Calculations on FeS2 in C2/m with r²SCAN with spin–orbit coupling yield a r2SCAN gap with SOC of 0.94 eV.
With r²SCAN, we obtain for PtNi2Zr5 in I4/mcm an ε2^inter(0.5 eV) of 100, an ε2^inter(0.75 eV) of 65, an ε2^inter(1 eV) of 56, an ε2^inter(1.25 eV) of 41, an ε2^inter(1.5 eV) of 30 and an ε2^inter(2 eV) of 21.
With r²SCAN, we obtain for InMg2Y2 in Cmmm a net magnetization of 0.14 T and a Fermi-level spin polarization of 9 %.
With r²SCAN, we obtain for CuHf2BaAs4 in Cmcm a formation energy from the elements of -0.96 eV atom⁻¹.